MACE-MPA-0 (machine-learned potential) gives Pt3Rh2La in Cmmm a Hill-averaged shear modulus GH of 72.81 GPa, an aggregate Young's modulus Y (VRH) of 192.6 GPa, a Poisson's ratio νH in the Hill approximation of 0.322, a longitudinal sound speed in the polycrystalline material of 4.488 km/s, a transverse acoustic velocity vT in polycrystalline form of 2.298 km/s and a Debye temperature ΘD from the average sound velocity of 288.9 K.
MACE-MPA-0 (machine-learned potential) predicts that Cd2Si2PSb2As in C2 has a Hill-averaged shear modulus GH of 18.19 GPa, an aggregate Young's modulus Y (VRH) of 48.85 GPa, a highest phonon frequency at q = 0 for the cell used in the calculation of 358.9 cm-1, an E_mix (ref. Cd2Si2PAs3 and Cd2Si2PSb3, both C2) of 22.51 meV atom⁻¹, a Poisson's ratio νH in the Hill approximation of 0.343 and a longitudinal sound speed in the polycrystalline material of 3.959 km/s.